DFT results

With HSE06, we obtain for rhombohedral Ag2KPCl6 (R3, No. 146) a CBM effective mass of 1.00 m_0. Calculations on CaAgAs2 (P4/nmm) with PBEsol (remark: without LO-TO splitting) yield an ω_max(Γ) of 201 1/cm.